First-principles data

With r2SCAN+rVV10, we obtain for tetragonal manganese germanium diarsenide (I-42d, tetragonal) a modulus of rigidity of 25 GPa and a Young's modulus E of 67 GPa.
Calculations on orthorhombic H4LaNi (Cmcm, orthorhombic) with DFT-r2SCAN yield a volume of 10 Å^3/atom.
With DFT-r2SCAN, we obtain for orthorhombic CuGaSSe (I2_12_12_1, orthorhombic) a lattice thermal conductivity κa at 300 K from r2SCAN BTE calculations of 6.92 W/m·K, a κL along b at 300 K (r2SCAN, phonon BTE) of 7.27 W/m·K, a lattice contribution to the c-axis thermal conductivity at 300 K from Boltzmann transport theory at the r2SCAN level of 7.16 W/m·K, a MFP below which phonons contribute 50% of κ_lat at 300 K (r²SCAN, BTE) of 175.0 nm, an isotopically pure average lattice thermal conductivity at 300 K (r2SCAN, BTE) of 7.17 W/m·K and a four-phonon contribution to the total scattering rate of heat-carrying phonons at 300 K (BTE, r2SCAN) of 12.7 %.
With DFT-r2SCAN, we obtain for tetragonal In2YZr3 (P4/mmm, tetragonal) (remark: the magnetic order is undecided) a magnetic moment per atom of 0.0 μB per atom.
Calculations on tetragonal P16Si9Te4Zn10 (I-4, tetragonal) with r2SCANh yield a volume of 20 Å^3/atom.
With DFT-r2SCAN, we obtain for LiAlSi7As2 (C2/m) a modulus of rigidity of 36 GPa and a Young's modulus E of 92 GPa.
With DFT-r2SCAN, we obtain for hexagonal Ge3Nb2Zr3 (P6_3/mcm, hexagonal) a mass density of 7.56 g/cm³, an E_hull (compound itself excluded from the hull) of 19 meV/atom, a cohesive energy (E_coh) of 5.99 eV atom⁻¹ and an electronic DOS g(EF) of 0.57 per eV per atom.
With r2SCAN+U, we obtain for Ag2NiO3 (C2/m) an E_form of -0.5 eV atom⁻¹.